Simulation summary

1. Ni2Al3 (P-3m1), D513 structure, in tension along [2-1-10], other stresses relaxed: r²SCAN (remark: past the first instability in r2SCAN) stiffness of the softest long-wavelength acoustic wave (at 17.5% tensile strain) 19.1 GPa, stiffness of the softest long-wavelength acoustic wave (at 20% tensile strain) 5.7 GPa
2. Ru (P63/mmc), in biaxial tension in (11-20), equal strains in the plane, free along its normal: r²SCAN (remark: past the first instability in r2SCAN) stiffness of the softest long-wavelength acoustic wave (at 8% biaxial strain) 80.1 GPa, stiffness of the softest long-wavelength acoustic wave (at 12% biaxial strain) 19.6 GPa
3. Al₃Ta (I4/mmm), D022 structure, in shear on (110) along [1-11], other stresses relaxed: r²SCAN stiffness of the softest long-wavelength acoustic wave (at 14% shear strain) 27.6 GPa, stiffness of the softest long-wavelength acoustic wave (at 17.5% shear strain) 16.8 GPa
4. Ti₅Si₃ (P6₃/mcm), Mn5Si3-type structure, in shear on (01-10) along [2-1-10], other stresses relaxed: r²SCAN (remark: run without spin, though a magnetic state lies lower at the highest stress) stiffness of the softest long-wavelength acoustic wave (at 28% shear strain) 12.2 GPa
5. SiO₂ (P4₁2₁2), α-cristobalite structure, in tension along [001], other stresses relaxed: r²SCAN (remark: past the first instability in r2SCAN) stiffness of the softest long-wavelength acoustic wave (at 10% tensile strain) 22.5 GPa, stiffness of the softest long-wavelength acoustic wave (at 12.5% tensile strain) 12.4 GPa, stiffness of the softest long-wavelength acoustic wave (at 15% tensile strain) 23.9 GPa, stiffness of the softest long-wavelength acoustic wave (at 17.5% tensile strain) 21.9 GPa, stiffness of the softest long-wavelength acoustic wave (at 30% tensile strain) 13.6 GPa, stiffness of the softest long-wavelength acoustic wave (at 50% tensile strain) 5.9 GPa
6. CoSi (P2₁3), B20 structure, in tension along [100], other stresses relaxed: r²SCAN stiffness of the softest long-wavelength acoustic wave (at 20% tensile strain) 19.9 GPa
7. ZnTe (F4̄3m), in tension along [100], other stresses relaxed: r²SCAN stiffness of the softest long-wavelength acoustic wave (at 25% tensile strain) 2.2 GPa, stiffness of the softest long-wavelength acoustic wave (at 27.5% tensile strain) 1.4 GPa